{"compound": "NbO2I", "space_group": "Pnma, no. 62", "method": "r2SCAN+D4", "calculated density [g/cm³]": 5.34, "formation energy with respect to competing phases [meV/atom]": -18}
{"compound": "LaRh3B2", "space_group": "P6/mmm", "system": "no spin", "method": "r2SCAN meta-GGA", "B0 [GPa]": 210}
{"compound": "Cu2Mn3O8", "space_group": "C2/m", "method": "r2SCAN+U", "calculated density [g/cm³]": 5.33, "formation energy with respect to competing phases [meV/atom]": 9, "measured": "density = 5.23 g/cm³ (monoclinic, single crystal, directly measured density, not X-ray)"}
{"compound": "CsBiF4", "space_group": "P6_3/mmc, no. 194", "method": "HSE06 hybrid DFT", "calculated smallest valence-to-conduction band separation at the same k-point [eV]": 6.17, "calculated density [g/cm³]": 5.77}
{"compound": "K2Ag4Cr3O12", "space_group": "P1, no. 1", "method": "r2SCAN+U", "volume [A^3/atom]": 15.8}
{"compound": "CaFeSiO5", "space_group": "C2/c, no. 15", "method": "r2SCAN meta-GGA", "largest altermagnetic splitting between spin-up and spin-down bands [eV]": 0.33, "mean altermagnetic band splitting [eV]": 0.071, "stabilization energy of the best altermagnetic state over the best non-altermagnetic state [meV per magnetic atom]": 3.8}
{"compound": "YAl(BO3)2", "space_group": "R-3, no. 148", "method": "DFT (PBE)", "volume [A^3/atom]": 10.0}
{"compound": "Nd4As3H3", "space_group": "I-43d", "method": "r2SCAN+rVV10", "formation enthalpy [eV atom⁻¹]": -1.14}